Computed values

| Compound | Symmetry | Theory | Remark | Result | observed |
|---|---|---|---|---|---|
| Tl2HfSe3 | P2_1/m | r2SCAN+rVV10 | without LO-TO splitting | highest phonon wavenumber at q = 0 (without LO–TO splitting) 200 cm^-1 | - |
| Y8Ge5C2 | I-4 | DFT (r2SCAN) | - | average volume per atom 22 A^3/atom | - |
| Ti3Te | Pm-3m | DFT (r2SCAN) | - | net magnetization 0.0 μB/atom | - |
| cubic NaTaO3 | Pm-3m | hybrid DFT (HSE06) | - | calculated energy band gap 3.8 eV | NaTaO3 (perovskite, Pnma): band gap = 4.0 eV (approximate) |
| hexagonal Ge2Sb2Te5 | P-3m1 | hybrid DFT (HSE06) | - | calculated energy band gap 0.5 eV | optical gap = 0.5 eV (hexagonal) |
| Zr2BeSi | Amm2 | DFT (r2SCAN) | - | net magnetization 0.0 μB/atom | - |
| PdZrCl8 | P2 | HSE06+D3 | - | net magnetization 0.0 μB/atom | - |
| CsCl-type ZrRu | - | DFT (PBEsol) | - | resistivity of a square wire of width 8 nm at 300 K 28.8 μΩ·cm | - |